{"formula": "AgTiGe", "case": "(10-10)-oriented film, film thickness ~12 Å, plane indexed on the ordered lattice", "xc": "GGA-PBE", "work function φ [eV]": 3.85}
{"formula": "CsCl-type cesium auride", "case": "(1 1 0) face, thickness t = 6.2 Å", "xc": "GGA-PBE", "ionisation energy [eV]": 3.79, "expt.": "CsAu (Pm-3m): ionisation energy = 4 eV (photoemission threshold)"}
{"formula": "HfTaNbC3", "sg": "I4mm", "xc": "MS2", "N(E) within ~0.4 eV of E_F [states/eV per atom]": 0.309}
{"formula": "TiSn4S10", "case": "Cl-for-S substitution (site 1 of 5) in a sheet, Cl doping level: 10%", "xc": "GGA-PBEsol", "work function φ [eV]": 5.40}